Calculations on YNi4Pt (Cmmm) with r2SCAN yield a net moment of 0.31 μB per atom.
Calculations on TiTaCo2 (Fm-3m) with r2SCAN yield a net moment of 0.71 μB per atom.
Calculations on Ni2VGa (P4/mmm) with r2SCAN yield a net moment of 0.56 μB per atom.
Calculations on Eu2RhSbO7 (Imma) with r2SCAN yield a net moment of 1.09 μB per atom.
With r2SCAN, we obtain for ZrTiBi (I4/mmm) a net moment of 0.00 μB per atom.
With r2SCAN, we obtain for NiScPa2S5 (Cmc2_1) a net moment of 0.03 μB per atom.
With r2SCAN+rVV10, we obtain for Rb4RhSbBr12 (P4/mmm) a net moment of 0.01 μB per atom.
With r2SCAN, we obtain for CeCuF5 (C2/c) a net moment of 0.21 μB per atom.
Calculations on CoPt2Zn (I4/mmm) with r2SCAN yield a net moment of 0.59 μB per atom.
With r2SCAN, we obtain for CaCuNpSe3 (Cmcm) a net moment of 0.67 μB per atom.
With r2SCAN, we obtain for ScNi15Al4 (P4/mmm) a net moment of 0.21 μB per atom.
Calculations on Zr4MoCu3 (P4/mmm) with r2SCAN yield a net moment of 0.00 μB per atom.